Calculated properties

compound	symmetry	case	method	total net spin on boron atoms [electrons]	total net spin on nitrogen atoms [electrons]	total net spin on silicon atoms [electrons]
h-BN	P63/mmc	Si on B's site next to a vacancy of N, at the measured lattice, charge +1, spin 1/2, about C2 symmetry	DD-PBE0 on HSE06 geometries	0.67	0.16	0.17